TeSe2O6 (space group P21/c, no. 14) by r2SCAN (remark: has imaginary modes; without LO-TO splitting) => top zone-centre optical mode 819 cm-1
CoIn2TeO8 (space group Cmmm) by r2SCAN+U (remark: without LO-TO splitting) => top zone-centre optical mode 786 cm-1
NdZn5 (space group P6/mmm) by r2SCAN (remark: without LO-TO splitting) => top zone-centre optical mode 231 cm-1
K2B2S7 (space group C2/c) by r2SCAN (remark: without LO-TO splitting) => top zone-centre optical mode 749 cm-1
BaMg3GeN4 (space group Cm, no. 8) by r2SCAN (remark: without LO-TO splitting) => top zone-centre optical mode 739 cm-1
AgNb2F12 (space group P-1, no. 2) by r2SCAN+rVV10 (remark: without LO-TO splitting) => top zone-centre optical mode 735 cm-1
Mn(H2PO4)2·2H2O (space group P21/c, no. 14) by r2SCAN+U+rVV10 (remark: without LO-TO splitting) => top zone-centre optical mode 3387 cm-1
NaAg2RhF6 (space group R-3, no. 148) by r2SCAN (remark: has imaginary modes; without LO-TO splitting) => top zone-centre optical mode 535 cm-1
AsSe2 (space group C2) by r2SCAN+rVV10 (remark: without LO-TO splitting) => top zone-centre optical mode 278 cm-1
L12 NbRu3 (space group Pm-3m, no. 221) by r2SCAN (remark: without LO-TO splitting) => top zone-centre optical mode 201 cm-1
CuGaSeS (space group Cc, no. 9) by r2SCAN (remark: without LO-TO splitting) => top zone-centre optical mode 340 cm-1
CoVS3 (space group P21/m, no. 11) by r2SCAN+rVV10 (remark: without LO-TO splitting) => top zone-centre optical mode 413 cm-1
NdSe2 (space group P21/c) by r2SCAN+rVV10 (remark: without LO-TO splitting) => top zone-centre optical mode 210 cm-1
CuAlZrS4 (space group Imma, no. 74) by r2SCAN (remark: without LO-TO splitting) => top zone-centre optical mode 395 cm-1
LaP3O9·3H2O (space group P-6, no. 174) by r2SCAN (remark: without LO-TO splitting) => top zone-centre optical mode 3716 cm-1
SrNi2P2 (space group I4/mmm, no. 139) by r2SCAN (remark: without LO-TO splitting) => top zone-centre optical mode 333 cm-1